{"compound": "wet-chemical Si-Si bond oxidation by aqueous peracetic acid in a SiH2(OH)-SiH2OH cluster representing silicon", "system": "alternative to the lowest reaction path found, via single-step oxidation, 3 extra explicit waters, c(etchant) = 1 mol/L", "method": "ωB97M-V/SMD//B3LYP-D4", "remark": "this method missed its lab check", "effective activation Gibbs energy at 25 °C (maximum rise above the lowest preceding minimum, reactants included) [kJ/mol]": 76.0}
{"compound": "H3O⁺-mediated Ga–P bond hydrolysis in Ga(OH)2(H2O)–PH2 (GaP cluster model) in aqueous solution", "system": "reactants plus 6 explicit H2O, etchant conc. 1 M, hydrolysis route", "method": "ωB97M-V/SMD//B3LYP-D4", "remark": "this method missed its lab check; the metal has fewer neighbors than in many solids, so may react far more easily than its film; the metal may hold too few waters; ωB97M-V's barriers on metals are below measured ones", "effective activation Gibbs energy at 25 °C (maximum rise above the lowest preceding minimum, reactants included) [kJ/mol]": 71.8, "log10(k_Eyring/s⁻¹) per bond at 25 °C with 1 mol/L etchant": 0.2}